With PBEsol, we obtain for matlockite (PbFCl) [P4/nmm] (-2.25% biaxial strain parallel to (001), zero out-of-plane strain) a lowest zone-centre optic mode frequency (negative when imaginary) of 50.92 cm-1.
With Stillinger-Weber (force field), we obtain for CdHgS2 [P3m1] an average volume per atom of 25.0 Å³/atom.
Calculations on RuNiGe2 [Pmc2_1] (under biaxial strain of +2.4% in the (001) plane) with LAK yield a DOS near E_F (about ±0.2 eV) of 0.195 states/eV per atom.
With PBE0@PBE, we obtain for cristobalite-type AlPO4 [I-4] a calculated electronic band gap of 8.24 eV. Measurements on AlPO4 (phase not stated) find an optical gap of 8.1 eV.
Calculations on Sb2S3 [C2/m] (-3% biaxial strain in the (001) plane) with PBE0@PBE yield a calculated electronic band gap of 1.77 eV. When unstrained Sb2S3 (stibnite, Pnma) is measured, the band gap is 1.72 eV.
Calculations on Bi2RuFeO6 [R3] (under biaxial strain of +0.8% in the (0001) plane) with PBE yield a cell length a of 5.710 Å, a c lattice constant of 13.68 Å, a density ρ of 8.649 g cm⁻³, an average nearest-neighbor distance of 2.093 Å, a shortest Fe–neighbor distance in the first coordination shell of 1.994 Å and a longest center-to-vertex distance in the Fe coordination polyhedron of 2.190 Å.
Calculations on GaAlN2 [P3m1] (+1% [0001] uniaxial strain) with MS2 yield an average volume per atom of 11.2 Å³/atom.
With PBEsol, we obtain for Au3Pb [Fm-3m] (remark: without LO-TO splitting) an ω_max(Γ) of 99 cm-1.